Simulation summary

* Ti3PN (space group Cmcm): r2SCAN meta-GGA Ti–N nearest-neighbor distance 2.04 Å, Ti–P nearest-neighbor distance 2.46 Å